When PtIn in C2/m (r2SCAN structure, axes b < c < a) is calculated with HSE06, the product ρλ of resistivity and mean free path (constant mean free path, from the conductivity's mean over directions) is 15.4 ×10⁻¹⁶ Ω m².
We ran r2SCAN+rVV10 on hydroxyl-terminated monoclinic ZrO2(-111) with 4.5 bridging OH/nm², loaded with 1.5 HF/nm² (1.33 nm² cell) (remark: a rebuilt layer, which a real surface needn't reach) and found that its mean Bader charge (added H bonded to 1 O) is 0.60 e and its mean H-O bond length (added H bonded to 1 O) is 0.965 Å.